Computed values

Task: estimate the HSE06 hybrid DFT result for interstitial H near the interface of amorphous Al2O3 on bixbyite In2O3(001) (4.9 Å into the amorphous Al2O3 from interface 2, bonded to 1 O at charge +1, bonded to 2 Al at charge -1) (remark: one site in one model; a metastable level; its depth differs with its charge; this method missed its lab check).
Answer: transition level above valence band of bixbyite In2O3 (0/-1) 2.33 eV, transition level below conduction band of bixbyite In2O3 (0/-1) 0.27 eV, transition level above valence band of amorphous Al2O3 (0/-1) 2.07 eV and transition level below conduction band of amorphous Al2O3 (0/-1) 3.37 eV

Q: What does r2SCAN+rVV10//rev-vdW-DF2 give for the reaction Al(hfac)Cl2* → AlCl2* + hfac* on Al/Cu-terminated θ-CuAl2(101) (hfac: hexafluoroacetylacetonate) (remark: the same calculation in rev-vdW-DF2 missed its lab check; the surface itself rearranges; DFT didn't follow the whole path)?
A: The activation barrier from the adsorbed reactant is 0.97 eV.